{"formula": "Fe3Ir", "sg": "Fm-3m", "case": "neutral Fe vacancy (next to 8 Fe), 32-atom cell", "xc": "r2SCAN+rVV10", "density of states within about 0.4 eV of the Fermi energy [states/eV per atom]": 0.479, "spin polarization near E_F [%]": -29.39, "net spin magnetic moment per cell [μ_B]": 74.15, "largest single-site spin moment (m_max) [μ_B]": 3.166}
{"formula": "SnInCu", "sg": "F-43m", "case": "substitutional Ga impurity at the In site (Ga(In)), with 25% gallium", "xc": "GGA-PBEsol", "remark": "doubtful", "density of states within about 0.4 eV of the Fermi energy [states/eV per atom]": 0.337}
{"formula": "Mo3TaGe4Si4", "sg": "Pm", "case": "substitutional Al impurity at the Si site (Al(Si)) (next to 3 Ge, 3 Mo, 2 Si and 2 Ta), site fraction 1/8", "xc": "r2SCAN+rVV10", "density of states within about 0.4 eV of the Fermi energy [states/eV per atom]": 0.282}
{"formula": "SnPt2U", "sg": "P63/mmc", "xc": "rVV10", "density of states within about 0.4 eV of the Fermi energy [states/eV per atom]": 1.314, "spin polarization near E_F [%]": 43.84, "largest single-site spin moment (m_max) [μ_B]": 1.812}
{"formula": "1T-ZrTe2", "sg": "P-3m1", "xc": "DFT-LDA", "density of states within about 0.4 eV of the Fermi energy [states/eV per atom]": 0.319}
{"formula": "MnNi3", "sg": "I4/mmm", "lab value": "MnNi3 (phase not stated): ordered moment = 3.2 μB (for Mn, ordered alloy, approximate, neutron diffraction and magnetization)", "xc": "r²SCAN", "remark": "not the ground state", "density of states within about 0.4 eV of the Fermi energy [states/eV per atom]": 0.877, "largest single-site spin moment (m_max) [μ_B]": 3.600}
{"formula": "Ga2ZnLa2", "sg": "C2/m", "xc": "SG4", "density of states within about 0.4 eV of the Fermi energy [states/eV per atom]": 0.758}
{"formula": "Zn4Ag3", "sg": "I4/mmm", "xc": "GGA-PBEsol", "remark": "doubtful: it relaxed to a cell whose proportions differ from the given one's by over 8%", "density of states within about 0.4 eV of the Fermi energy [states/eV per atom]": 0.234}
{"formula": "Pd2RbF5", "sg": "Imma", "xc": "optB88-vdW", "density of states within about 0.4 eV of the Fermi energy [states/eV per atom]": 0.558}
{"formula": "Hf5Si3", "sg": "P63/mcm", "case": "substitutional Sn impurity at the Si site (Sn(Si)), site fraction 1/18", "xc": "GGA-PBEsol", "density of states within about 0.4 eV of the Fermi energy [states/eV per atom]": 0.491}
{"formula": "AlB2-type TaB2", "sg": "P6/mmm", "case": "Al substituting for Ta, 12.5% Al", "xc": "r²SCAN", "density of states within about 0.4 eV of the Fermi energy [states/eV per atom]": 0.292}
{"formula": "Cu3Mg2Ge", "sg": "P63/mmc", "case": "substitutional Li impurity at the Mg site (Li(Mg)), site fraction 1/12", "xc": "HSE", "density of states within about 0.4 eV of the Fermi energy [states/eV per atom]": 0.170}
{"formula": "ordered Sn0.6Ge0.4Se2", "sg": "P-3m1", "case": "neutral Ge-on-Se antisite (Ge(Se)) (site 5 of 5), 45-atom supercell", "xc": "OFR2", "density of states within about 0.4 eV of the Fermi energy [states/eV per atom]": 0.283}
{"formula": "Y15LuAs2P6Te8", "sg": "Cm", "xc": "r2SCAN+SOC", "density of states within about 0.4 eV of the Fermi energy [states/eV per atom]": 0.346}
{"formula": "Al10Cu4Ru", "sg": "I4/mmm", "case": "substitutional Sn impurity at the Al site (Sn(Al)) (site 1 of 3), site fraction 1/20", "xc": "HSE", "density of states within about 0.4 eV of the Fermi energy [states/eV per atom]": 0.298}
{"formula": "Ni3RuLa2Si4", "sg": "P-4m2", "xc": "r²SCAN", "remark": "doubtful: differences from other cells or methods may come from unequal k-meshes, smearings or other settings", "density of states within about 0.4 eV of the Fermi energy [states/eV per atom]": 0.449}
{"formula": "Ni4PdPt", "sg": "F-43m", "xc": "OFR2", "density of states within about 0.4 eV of the Fermi energy [states/eV per atom]": 1.640, "spin polarization near E_F [%]": -55.33, "largest single-site spin moment (m_max) [μ_B]": 0.672}
{"formula": "ordered Sn0.5Ge0.5In2Se4", "sg": "R3m", "xc": "HISS", "density of states within about 0.4 eV of the Fermi energy [states/eV per atom]": 0.155}
{"formula": "PdLiH", "sg": "P4/mmm", "case": "neutral vacant Li site (Va(Li)), 48-atom supercell", "xc": "BEEF-vdW", "density of states within about 0.4 eV of the Fermi energy [states/eV per atom]": 0.138}
{"formula": "Ag3GaBi3S8", "sg": "R-3m", "case": "neutral Ga interstitial, 30-atom cell", "xc": "DFT-LDA", "density of states within about 0.4 eV of the Fermi energy [states/eV per atom]": 0.116}
{"formula": "Bi3In4", "sg": "R-3", "case": "neutral vacant In site (Va(In)) (site 2 of 3), 28-atom supercell", "xc": "GGA-PBEsol", "density of states within about 0.4 eV of the Fermi energy [states/eV per atom]": 0.439}
{"formula": "cubic Laves phase Al2La", "sg": "Fd-3m", "case": "substitutional Pb impurity at the Al site (Pb(Al)), site fraction 1/32", "xc": "r2SCAN-L", "density of states within about 0.4 eV of the Fermi energy [states/eV per atom]": 0.547}
{"formula": "Al3IrHf2", "sg": "R-3m", "case": "neutral Al-on-Hf antisite (Al(Hf)), 24-atom supercell", "xc": "DFT-LDA", "density of states within about 0.4 eV of the Fermi energy [states/eV per atom]": 0.628}
{"formula": "Hf2S", "sg": "P63/mmc", "case": "substitutional Cd impurity at the Hf site (Cd(Hf)), site fraction 1/16", "xc": "r²SCAN", "density of states within about 0.4 eV of the Fermi energy [states/eV per atom]": 0.309}
{"formula": "C15 Co2Ti", "case": "substitutional Ta impurity at the Co site (Ta(Co)), site fraction 1/16", "xc": "r²SCAN", "density of states within about 0.4 eV of the Fermi energy [states/eV per atom]": 1.298}
{"formula": "SnGa3Ir4Ca2", "sg": "P-4m2", "xc": "r²SCAN", "density of states within about 0.4 eV of the Fermi energy [states/eV per atom]": 0.390}
{"formula": "Ir3Ca5O12", "sg": "P-62m", "case": "substitutional P impurity at the O site (P(O)) (5-fold site), site fraction 1/24", "xc": "r²SCAN", "remark": "doubtful: the average over energy may be far from the value at the Fermi level itself, and can even change the other way", "density of states within about 0.4 eV of the Fermi energy [states/eV per atom]": 0.492}
{"formula": "WSi7C8", "sg": "Pm", "case": "substitutional N impurity at the C site (N(C)) (site 2 of 8), site fraction 1/16", "xc": "GGA-PBEsol", "density of states within about 0.4 eV of the Fermi energy [states/eV per atom]": 0.190}
{"formula": "Ga10CuFe3Ba2", "sg": "Cm", "xc": "HSE", "density of states within about 0.4 eV of the Fermi energy [states/eV per atom]": 0.314, "spin polarization near E_F [%]": -12.04, "largest single-site spin moment (m_max) [μ_B]": 2.903}
{"formula": "SnLa3O3", "sg": "P-1", "case": "substitutional As impurity at the O site (As(O)) (site 3 of 3), site fraction 1/12", "xc": "optB88-vdW", "density of states within about 0.4 eV of the Fermi energy [states/eV per atom]": 0.221}
{"formula": "Ti2Te3", "sg": "R-3", "case": "neutral Te-on-Ti antisite (Te(Ti)) (7-fold site), 30-atom supercell", "xc": "WC", "density of states within about 0.4 eV of the Fermi energy [states/eV per atom]": 0.825}
{"formula": "V5Ta5Si6", "sg": "Amm2", "xc": "optPBE-vdW", "density of states within about 0.4 eV of the Fermi energy [states/eV per atom]": 0.714}